DFT results

DFT (r2SCAN) gives P substituting for Si at the Σ3 (111)[1-10] symmetric tilt grain boundary in fluorite NiSi2 (most stable site, one solute atom per 0.88 nm²) a shortest P-Ni distance from the solute of 2.32 Å, a shortest P-Si distance from the solute of 2.34 Å, a Bader charge of the P solute of -0.61 e and a Voronoi volume of the P solute of 17.6 Å³.